DFT (r2SCAN) predicts that orthorhombic La$_{2}$GaAl (Amm2) has a modulus of the aluminum nuclear quadrupole coupling e²Qq/h of 1.99 MHz and a highest pure quadrupole resonance frequency of aluminum of 0.534 MHz.
r²SCAN+rVV10 predicts that KLaS2 (P63/mmc) has an effective mass of conduction electrons within the a–b plane of 0.77 m₀ and a c-axis electron effective mass of 0.71 m₀.
DFT (r2SCAN) predicts that tetragonal ScPd$_{3}$In$_{2}$ (P4/mmm) has a mean Sc Bader volume of 10.4 Å³, a mean Pd Bader volume of 20.4 Å³ and a mean In Bader volume of 17.1 Å³.
DFT (r2SCAN) gives rhombohedral Ti$_{2}$Zn$_{2}$C (R$\bar{3}$m) a CIE 1976 lightness of 83, an a* value of 0.00, a CIELAB yellow-blue coordinate b* of 7 and a C* (CIELAB color) of 7.
DFT (r2SCAN) predicts that orthorhombic YZnAl (Pnma) has a ΔH$_{f}$ of -0.5 eV per atom.
hybrid DFT (HSE06) predicts that triclinic Fe$_{3}$CrV$_{2}$(PO$_{4}$)$_{6}$ (P1) has a theoretical band-gap energy of 3.1 eV.
DFT (r2SCAN) gives cubic Ti$_{2}$FeRu (Fm$\bar{3}$m) a plasma frequency ω$_{p}$ of 3.84 eV, a v$_{F}$,rms of 5.98 ×10⁵ m/s and a resistivity–mean free path product (ρλ) of 21.1 ×10⁻¹⁶ Ω m².
DFT (r2SCAN) gives tetragonal Y$_{2}$FeZn (P4/mmm) a magnetization M of 0.4 μB per atom.
DFT (r2SCAN) gives monoclinic Ca$_{4}$PrO(BO$_{3}$)$_{3}$ (praseodymium calcium oxyborate) (Cm) a hole effective mass along the b axis of 2.0 m₀, an effective mass of holes in a direction inclined at 16° to [101] of 2.2 m₀ and an effective mass of holes in a direction inclined at 27° to [10$\bar{1}$] of 7.7 m₀.
r²SCAN+U gives tetragonal NiMnTaO$_{6}$ (P4$_{2}$nm) a magnetisation μ$_{0M}$ of 0.51 T and a P(E$_{F}$) of 78 %.
DFT (r2SCAN) gives tetragonal HfCuAu (P4/mmm) a Hf-5d N(E$_{F}$) per eV per Hf atom of 0.64, a Cu-3d N(E$_{F}$) per eV per Cu atom of 0.071 and an Au-5d N(E$_{F}$) per eV per Au atom of 0.057.
hybrid DFT (HSE06) gives Tl₃AlCl₆ (thallium aluminum chloride) (Cmc2₁) a theoretical E$_{g}$ (direct) of 4.40 eV, a theoretical energy gap including spin-orbit interaction of 4.14 eV and a theoretical SOC-corrected minimum direct gap of 4.19 eV.